Within B2GP-PLYP-D3(BJ)//ωB97X-D3(BJ), the gas-phase dissociative electron attachment e⁻ + AlH2(OSiH3) → AlH(OSiH3) + H⁻ (remark: not checked against measurements) is found to have a thermochemical threshold energy at 0 K of 2.99 eV.

the reactant complex of the gas-phase reaction CH3C(O)OH + SiF(OSiH3)3 → HF + Si(OSiH3)3(OC(O)(CH3)) (singlet; second reactant: a molecular model of a fluoride; surface modeled: silica) was studied in ωB97M-V//ωB97X-D3(BJ) (remark: not checked against measurements), where its enthalpy at 298 K relative to the separated reactants equals -39.4 kJ/mol.

Within LAK on r²SCAN geometries, an In atom (bonded to 6 O at 2.07 to 2.27 Å) in amorphous indium zinc oxide with an atomic In:Zn ratio of 2:1 (defect-free, melt-quenched sample 2) (remark: such values missed their lab check, which had only other elements; a learned potential made the glass) is found to have a quadrupole coupling C_Q of ¹¹⁵In of -169 MHz.

Ti adatom on free-standing 1H-MoSe2 monolayer with a MoSe_6 vacancy, one Mo removed with all six nearest Se (relaxed adsorbed position, 74 atoms per periodic cell of the sheet) was studied in r²SCAN+rVV10, where its highest filled level relative to the vacuum (on the atom's side) equals -5.44 eV and its lowest empty level relative to the vacuum (on the atom's side) equals -5.23 eV.

Hf(MeCp)2Me(OMe) adsorbed on amorphous HfO2 with 6.7 OH per nm² (intact molecule, surface coverage 0.42 nm^-2) was studied in RPBE-D3//r²SCAN+rVV10 (remark: not checked against measurements; one small patch, and a learned potential made the glass), where its adsorption energy (negative if bound) equals -1.47 eV.

Within r²SCAN+rVV10, the reaction Si-Si + H2 → Si-H + H-Si of one molecule with one Si-Si bond in hydrogenated amorphous silicon (a-Si:H) containing 10% hydrogen (H12Si108 supercell) (selected typical bond: 2.44 Å, target Si coordination: 4 Si, leaving Si coordination: 4 Si, angles to the bond at the leaving atom: 99°, 107°, 132°) (remark: a learned potential made the glass; the highest of 4 saddles) is found to have a theoretical gap of the cell at Γ (at the transition state) of 0.71 eV.

Within DFT-r2SCAN, N-site S in InN is found to have a distance from the S atom to its nearest neighbour, In (charge +1) of 2.47 Å and a displacement of the S atom from the lattice site (charge +1) of 0.03 Å.

an isolated neutral C–Zr atom pair (putative electronic ground state) was studied in scalar-relativistic r²SCAN, where its highest occupied orbital energy (0.9 Å apart) equals -2.97 eV, its highest occupied orbital energy (1 Å apart) equals -2.29 eV, its highest occupied orbital energy (1.1 Å apart) equals -3.13 eV, its highest occupied orbital energy (1.2 Å apart) equals -3.33 eV, its highest occupied orbital energy (1.3 Å apart) equals -3.54 eV and its highest occupied orbital energy (1.4 Å apart) equals -3.59 eV.

Within dielectric-dependent range-separated hybrid r²SCAN, substitutional C on the Te site in freestanding GaTe monolayer (remark: the defect holds the carrier little better than the perfect sheet does; a charge is only barely stable; such values missed their lab check) is found to have a transition level above valence band (+1/0) of 0.20 eV, a transition level below conduction band (+1/0) of 2.63 eV and a transition level relative to the vacuum level (+1/0) of -5.89 eV.

C-site Ge in 4H-SiC (P6_3mc, #186) (4H, C(h) site, neutral defect, directionally averaged) was studied in PBEsol (partly with r²SCAN force constants) + T-matrix and Boltzmann transport (remark: the same calculation in r2SCAN missed its lab check), where its lattice thermal conductivity at 300 K (1e17 defects/cm³) equals 422 W/(m K), its lattice thermal conductivity at 300 K (1e18 defects/cm³) equals 398 W/(m K), its lattice thermal conductivity at 300 K (1e19 defects/cm³) equals 310 W/(m K) and its lattice thermal conductivity at 300 K (1e20 defects/cm³) equals 170 W/(m K).

the breaking of the Si-C bond in a cluster model of SiC or SiCO, Si(CH2SiH3)F2-CH2SiH3, by H2O in the aqueous phase (model with 3 extra explicit waters, reacting directly in pure water without forming an adduct) was studied in PBE0-D3(BJ)/SMD//B3LYP-D4 (remark: this method missed its lab check), where its Gibbs energy of the reactant complex relative to the separated reactants (25 °C) equals 24.5 kJ/mol, its Gibbs energy of the transition state relative to the separated reactants (Si-O forms, Si-C breaks and 4 H transfers, 25 °C) equals 164.7 kJ/mol and its Gibbs energy of the product complex relative to the separated reactants (25 °C) equals -63.2 kJ/mol.

Within r²SCAN on HSE06 geometries, the Ga–vacancy complex (Ga_Zn–V_Zn) in InGaZnO4 (P2/m, #10) (Ga and Zn ordered in rows, charge 0, spin 1/2, about Cs symmetry, nucleus: Zn with 4 O at 1.96 to 2.02 Å, 4.38 Å from the atom with the most spin) (remark: this charge is never the stable one) is found to have a quadrupole coupling eQVzz/h of ⁶⁷Zn of 6.18 MHz and a net spin on the atom (in its Voronoi cell) of 0.005 electrons.

Within r²SCAN+rVV10, a surface Si atom (bonded to 3 Si, and to C of the adsorbate; 1.7 Å below the adsorbate-free surface's top heavy atom) beside reacted CO (turned into CH2NO (with NH2 from the slab, on Si)) on NH2/H-terminated Si(100)-(2×1) (one of each per dimer, all NH2 on the same side of the dimer row) (θ = 0.85 nm⁻²) (remark: other products may be lower) is found to have a shortest bond length Si-Si of 2.36 Å, a longest bond length Si-Si of 2.41 Å and a bond length Si-C (to the adsorbate) of 1.94 Å.

Within PBEsol ΔSCF on r²SCAN+rVV10 geometries, a surface Ti atom (bonded to 8 Si, and to O of the adsorbate; level with the adsorbate-free surface's top heavy atom; one of 2 alike) beside intact adsorbed hexafluoroacetylacetone (enol) on clean C54-TiSi2(001) (θ = 0.64 nm⁻²) (remark: its lab check passed, but had no case like this; the thin slab distorts; the surface is metastable, as it has a lower form; its calibration, in a metal, may not carry over) is found to have a core-level Ti 2p3/2 binding energy (from the Fermi level, calibrated to one measured line) of 453.94 eV.

Within r²SCAN-D4/SMD//B3LYP-D4 with no outer waters, the aqueous equilibrium [Pd(H2O)4]²⁺ + Cl⁻ ⇌ [PdCl(H2O)3]⁺ + H2O (remark: the same calculation in ωB97M-V/SMD missed its lab check; the method's mean absolute error on like measurements is 8.8 log units) is found to have a log10 of the binding constant at 25 °C of 18.3.

Within rev-vdW-DF2, CHCC(C)CHCHC* on Ir(211) is found to have a net Bader charge on the adsorbate of -0.86 e, a work function change on adsorption (one adsorbate per 1.09 nm²) of -0.67 eV and a highest harmonic wavenumber of the adsorbate of 3077 cm-1.

Within ωB97X-D3(BJ), gaseous Se(NH2)(NEtMe) (name: amido(ethylmethylamido)selenium) is found to have a Hirshfeld charge on the Se atom of 0.13 e, a Hirshfeld charge on the amido ligand of -0.06 e and a Hirshfeld charge on the ethylmethylamido ligand of -0.07 e.

Within HISS + transition-state theory with a kT/h prefactor, a Si dangling bond (backed by two Si and one O) near the interface of SiO2 on Si(001) (model 3) (0.7 Å into the Si from interface 2, total charge 0, reaction: Si• + H2 → Si-H + H) (remark: one path at one site in one model; the released atom ends up bonded, not free; the same calculation in HSE06 missed its lab check) is found to have a log10 of the zero-point-corrected forward rate per second (at 125 °C) of 6.7, a log10 of the zero-point-corrected forward rate per second (at 400 °C) of 9.5, a log10 of the zero-point-corrected reverse rate per second (at 125 °C) of 6.7 and a log10 of the zero-point-corrected reverse rate per second (at 400 °C) of 9.5.

A substitutional Pt dopant in Ge (with 1 × 10²⁰ cm⁻³ of charge-neutral defects) was studied in PBEsol (partly with r²SCAN force constants) + T-matrix and Boltzmann transport (remark: the same calculation in r2SCAN missed its lab check; rough, as its electronic state depends on the k-points; the host's gap nearly or wholly closes in this functional; rough, as an atom is too loosely held to be harmonic; the force constants are rough), where its lattice thermal conductivity at 300 K (free paths limited by boundaries to 20 nm) equals 5.16 W/(m K), its lattice thermal conductivity at 300 K (free paths limited by boundaries to 100 nm) equals 8.55 W/(m K) and its lattice thermal conductivity at 300 K (free paths limited by boundaries to 1000 nm) equals 11.1 W/(m K).

The reaction O-SiH2I* + H → O-SiHI* + H2 (hydrogen abstraction by a radical; following O-H* + SiH2I2 → O-SiH2I* + HI; the grafted Si is bonded to one O of the surface) on low-cristobalite SiO2(101) carrying 4.9 single (Q³) SiOH groups per 100 Å² (cell area 1.63 nm²) was studied in r²SCAN+rVV10, where its change in the cell's outward dipole (after the step, with any gaseous product gone, from the surface before the step) equals -0.04 e Å.

AlN(10-10), with one OH on each top Al and one H on each top N, after adsorbing 1.1 HCl per nm² (0.93 nm² cell) was studied in RPBE//r²SCAN+rVV10 (remark: the starting surface has a lower form), where its shift of the vacuum level from the unmodified surface (against the potential deep in the slab) equals 0.36 eV.

Within RPBE//rev-vdW-DF2, the reaction CH3CH2CH2CH* → CH3CH2CH2C* + H* on Co(0001) is found to have an activation barrier from the adsorbed reactant of 0.05 eV.

the reaction CCCHCHCHO* + O* → CCCHCCHO* + OH* on Cu(111) was studied in r²SCAN+rVV10//rev-vdW-DF2 (remark: the same calculation in rev-vdW-DF2 missed its lab check), where its activation barrier from the separately adsorbed reactants equals 0.77 eV.

electron-impact cracking of MoO2(OH) gas to MoO(OH)⁺ + O + 2e⁻ was studied in r²SCAN-D4//ωB97X-D3(BJ) (remark: not checked against measurements), where its thermochemical threshold energy at 0 K equals 14.60 eV.

Within ωB97X-D3(BJ), the gas-phase reaction Pt(CH3)2(CO)2 + HCl → Pt(CH3)Cl(CO)2 + CH4 is found to have a Pt-C distance (reacting bond in the first reactant) of 2.09 Å, a Pt-C Mayer bond order (reacting bond in the first reactant) of 0.88, a Hirshfeld charge on the Pt in the first reactant of 0.27 e, a H-Cl distance (reacting bond in the second reactant) of 1.28 Å and a H-Cl Mayer bond order (reacting bond in the second reactant) of 0.99.

HBr on amorphous Al2O3 bearing 7.2 nm⁻² F (intact molecule, surface coverage 0.90 nm^-2) was studied in RPBE-D3//r²SCAN+rVV10 (remark: not checked against measurements; one small patch, and a learned potential made the glass; the surface is metastable, as it has a lower form; a bond of the surface opens), where its adsorption energy (negative if bound) equals -0.59 eV.

A surface Ni atom (bonded to 5 Si, and to Al of the adsorbate; 0.1 Å below the adsorbate-free surface's top heavy atom) beside reacted AlMe3 (split into C2H6Al (on Ni and Si) and CH3 (on Si)) on bare NiSi (010) substrate (Pnma axes, b < a, c) (θ = 0.89 nm⁻²) was studied in RPBE ΔSCF on r²SCAN+rVV10 geometries (remark: its lab check passed, but had no case like this; the thin slab distorts; the surface is metastable, as it has a lower form; its calibration, in a metal, may not carry over; other products may be lower), where its core-level Ni 2p3/2 binding energy (from the Fermi level, calibrated to one measured line) equals 853.11 eV.

Within r²SCAN+rVV10, wurtzite GaN with Hf on 12.5% of the cation sites and compensating vacancies on 4.17% of the cation sites (stress-free, one quasi-random Ga40Hf6N48 cell) (remark: not checked against measurements) is found to have a longitudinal sound speed along c at open circuit of 6.76 km/s.

MgCu2-type Al2Sc was studied in r²SCAN with spin–orbit coupling (remark: not checked against measurements), where its Fermi surface area summed over both spins equals 22.1 Å⁻², its mean Fermi velocity equals 4.92 ×10⁵ m/s and its density of states at the Fermi level equals 0.560 states/(eV atom).

the gas-phase reaction RuCpEt(CO)2 + HF → RuEtF(CO)2 + CpH was studied in ωB97M(2)//PBE0-D3(BJ) (remark: not checked against measurements; the saddle lies below the separated products; the barrier from the reactants' complex may be much higher), where its activation enthalpy at 298 K (one step, from separated reactants) equals 121.1 kJ/mol.

Within PBEsol (partly with r²SCAN force constants) + T-matrix, the Fe interstitial in tetragonal rutile SnO2 (net charge: +3, number of unpaired electrons: 5) (remark: not checked against measurements; the defect's scattering is probably a little low; a weak resonance can come from the cell's size; leaves out scattering by the defect's spin or reorientation; rough, as an atom is too loosely held to be harmonic) is found to have a resonant phonon-scattering frequency of 1.1 THz.

An O atom (bonded to 3 In; 3.85 Å from the defect) at interstitial H (charge -1; as H on metal; nearest metals Zn at 1.6 Å, In at 2.0 Å, In at 3.3 Å, Ga at 3.4 Å and In at 3.6 Å) in amorphous In-Ga-Zn oxide (In:Ga:Zn = 2:2:1) was studied in DFT-r2SCAN (remark: not checked against measurements; a learned potential made the glass; usually not the lowest form at this charge; includes a lasting rearrangement of the glass; without the cell's charged background, about 0.2 eV higher per unit of positive charge; with the core hole its sign may differ), where its initial-state O 1s binding-energy shift (relative to its element's mean in the defect-free film) equals -0.42 eV and its initial-state O 1s binding-energy shift (relative to the same atom without the defect) equals -0.31 eV.